DFT results

* Rb2WBr6 (Fm-3m), on the lattice of Rb2UBr6: HSE density of states within about 0.2 eV of the Fermi energy 1.405 states/eV per atom
* ScB2 (Cmcm): HSE density of states within about 0.2 eV of the Fermi energy 0.393 states/eV per atom
* NiAs-type AuSn, -0.75% strain applied along the [0001] axis: r²SCAN density of states within about 0.2 eV of the Fermi energy 0.314 states/eV per atom, average Fermi velocity 12.07 10⁵ m/s
* Ru6PtNi2 (P-3m1), at 6 GPa: r2SCAN+SOC density of states within about 0.2 eV of the Fermi energy 1.206 states/eV per atom